Simulation summary

compound & space group & case & functional & remark & result \\
\hline
CdFeRh$_{4}$Al$_{2}$ & P4/mmm, #123 & - & LDA & - & mean density of states in a window of roughly ±0.2 eV centred on E$_{F}$ 0.279 states/eV per atom; spin polarization near the Fermi level -24.74 %; maximum local spin moment 3.111 Bohr magnetons \\
ZrTi3Co2Pb2 & Pm & - & optB88-vdW & - & mean density of states in a window of roughly ±0.2 eV centred on E$_{F}$ 0.882 states/eV per atom \\
ζ′-Au$_{5}$Sn & - & applied [0001]–[1$\bar{1}$00] shear of +4.5% & HSE06 & - & mean density of states in a window of roughly ±0.2 eV centred on E$_{F}$ 0.223 states/eV per atom \\
SrCa$_{4}$Ag$_{5}$ & P4/mmm, #123 & - & N12 & - & mean density of states in a window of roughly ±0.2 eV centred on E$_{F}$ 0.717 states/eV per atom \\
HfTiCl$_{6}$ & Fm$\bar{3}$m, #225 & - & PBEsol & - & mean density of states in a window of roughly ±0.2 eV centred on E$_{F}$ 0.592 states/eV per atom; spin polarization near the Fermi level 76.72 %; Hill-averaged shear modulus G$_{H}$ 25.38 GPa; Hill Young's modulus E$_{H}$ 64.14 GPa; C$_{11}$ 117.7 GPa; C$_{12}$ 9.02 GPa \\
Ni8N & Fm-3m & spins ferromagnetic & TASK & - & mean density of states in a window of roughly ±0.2 eV centred on E$_{F}$ 1.360 states/eV per atom; spin polarization near the Fermi level -63.38 %; maximum local spin moment 0.847 Bohr magnetons \\
1T-NbS$_{2}$ & P$\bar{3}$m1, #164 & +2% [11$\bar{2}$0] uniaxial strain, lateral dimensions fixed & vdW-DF & - & mean density of states in a window of roughly ±0.2 eV centred on E$_{F}$ 0.669 states/eV per atom; average band velocity magnitude at E$_{F}$ 4.093 10⁵ m/s \\
Sc$_{6}$RuTe$_{2}$ & P$\bar{6}$2m, #189 & -0.75% uniaxial deformation along [1$\bar{1}$00] & MS-PBEl & doubtful: the cells may differ in a second way, such as a distortion that only some of them made, so their differences needn't come from the stated change & mean density of states in a window of roughly ±0.2 eV centred on E$_{F}$ 0.934 states/eV per atom \\
Ba$_{3}$C & Cmme, #67 & - & rev-vdW-DF2 & - & mean density of states in a window of roughly ±0.2 eV centred on E$_{F}$ 1.262 states/eV per atom \\
NaFeP & P4/nmm & at 3 GPa & vdW-DF-cx & - & mean density of states in a window of roughly ±0.2 eV centred on E$_{F}$ 0.439 states/eV per atom \\
Rh$_{4}$Zn$_{3}$Sn & I4/mmm, #139 & - & PBEsol & - & mean density of states in a window of roughly ±0.2 eV centred on E$_{F}$ 0.313 states/eV per atom; Hill-averaged shear modulus G$_{H}$ 86.21 GPa; Hill Young's modulus E$_{H}$ 226.0 GPa; C$_{11}$ 328.7 GPa; C$_{12}$ 107.0 GPa; C$_{13}$ 158.1 GPa \\
MgHg$_{4}$Se$_{2}$Te$_{3}$ & C2/m, #12 & - & r2SCAN & - & mean density of states in a window of roughly ±0.2 eV centred on E$_{F}$ 0.412 states/eV per atom \\
LaAg2Al2 & I4/mmm & - & r2SCAN & - & mean density of states in a window of roughly ±0.2 eV centred on E$_{F}$ 0.555 states/eV per atom \\
LaCdGa & P6$_{3}$/mmc, #194 & - & r2SCAN+D3(BJ) & - & mean density of states in a window of roughly ±0.2 eV centred on E$_{F}$ 0.553 states/eV per atom \\
Ga4NPAs2 & P3m1 & at 2 GPa & PBEsol & - & mean density of states in a window of roughly ±0.2 eV centred on E$_{F}$ 0.082 states/eV per atom \\
HfPdNiGa & F-43m & - & PBEsol & - & mean density of states in a window of roughly ±0.2 eV centred on E$_{F}$ 0.641 states/eV per atom; average band velocity magnitude at E$_{F}$ 3.995 10⁵ m/s \\
TiNb$_{2}$Mn$_{3}$ & P4/mmm, #123 & +3.6% uniaxial deformation along [001] & vdW-DF & doubtful: the average over energy may be far from the value at the Fermi level itself, and can even change the other way & mean density of states in a window of roughly ±0.2 eV centred on E$_{F}$ 0.722 states/eV per atom \\
MnSi & Pm$\bar{3}$m, #221 & - & LDA & - & mean density of states in a window of roughly ±0.2 eV centred on E$_{F}$ 0.932 states/eV per atom; average band velocity magnitude at E$_{F}$ 4.100 10⁵ m/s \\
Tl2WBr6 & Fm-3m & -3% equibiaxial strain in (111), other strain components zero & r2SCAN+SOC & - & mean density of states in a window of roughly ±0.2 eV centred on E$_{F}$ 0.912 states/eV per atom; energy difference ΔE with respect to the unstrained lattice 9.175 meV/atom; mean in-plane stress (negative in compression) -1.807 GPa \\
Sc$_{3}$CoAg$_{2}$ & P4/mmm, #123 & - & TPSS & - & mean density of states in a window of roughly ±0.2 eV centred on E$_{F}$ 0.726 states/eV per atom; spin polarization near the Fermi level 7.76 %; maximum local spin moment 0.974 Bohr magnetons \\
BaAuZn$_{2}$Pb & I4mm, #107 & using the BaAuZn$_{2}$Ge cell parameters & v2-sregTM & - & mean density of states in a window of roughly ±0.2 eV centred on E$_{F}$ 0.374 states/eV per atom \\
Pt$_{2}$Si & P$\bar{6}$2m, #189 & applied [1$\bar{1}$00]–[11$\bar{2}$0] shear of +1.5% & PBEsol & - & mean density of states in a window of roughly ±0.2 eV centred on E$_{F}$ 0.203 states/eV per atom; energy difference ΔE with respect to the unstrained lattice 0.246 meV/atom; σ$_{shear}$ 0.349 GPa \\
Rh2CoAl2 & I4/mmm & - & PBEsol & - & mean density of states in a window of roughly ±0.2 eV centred on E$_{F}$ 1.028 states/eV per atom; spin polarization near the Fermi level -60.34 %; maximum local spin moment 1.852 Bohr magnetons \\
δ-Ni2Al3 & P-3m1 & - & AM05 & - & mean density of states in a window of roughly ±0.2 eV centred on E$_{F}$ 0.258 states/eV per atom \\
NiCu & Pm$\bar{3}$m, #221 & - & mBEEF & - & mean density of states in a window of roughly ±0.2 eV centred on E$_{F}$ 0.842 states/eV per atom; average band velocity magnitude at E$_{F}$ 3.344 10⁵ m/s; spin polarization near the Fermi level -65.52 %; maximum local spin moment 0.414 Bohr magnetons \\
Ca3Ag2Ga & P4/mmm & - & HSE06 & - & mean density of states in a window of roughly ±0.2 eV centred on E$_{F}$ 0.568 states/eV per atom \\
CrGa3 & I4/mmm & on the lattice of CrAl3 & PBEsol & - & mean density of states in a window of roughly ±0.2 eV centred on E$_{F}$ 0.412 states/eV per atom; spin polarization near the Fermi level 22.25 %; maximum local spin moment 2.287 Bohr magnetons \\
In$_{3}$Se$_{4}$ & R$\bar{3}$m, #166 & external pressure of 4 GPa & r2SCAN+D3(BJ) & - & mean density of states in a window of roughly ±0.2 eV centred on E$_{F}$ 0.150 states/eV per atom \\
TiMo$_{7}$ & Cmmm, #65 & under biaxial strain of -3% in the (100) plane, other dimensions fixed & r2SCAN & - & mean density of states in a window of roughly ±0.2 eV centred on E$_{F}$ 0.630 states/eV per atom; energy difference ΔE with respect to the unstrained lattice 57.29 meV/atom; mean in-plane stress (negative in compression) -20.25 GPa \\
Cr$_{3}$Pd$_{4}$ & I4/mmm, #139 & - & r2SCAN-L & doubtful & mean density of states in a window of roughly ±0.2 eV centred on E$_{F}$ 1.400 states/eV per atom \\
PdNi$_{2}$Cu$_{2}$In & P3m1, #156 & - & r2SCAN & - & mean density of states in a window of roughly ±0.2 eV centred on E$_{F}$ 0.565 states/eV per atom \\
CaHgGe & P6$_{3}$/mmc, #194 & - & BEEF-vdW & - & mean density of states in a window of roughly ±0.2 eV centred on E$_{F}$ 0.123 states/eV per atom \\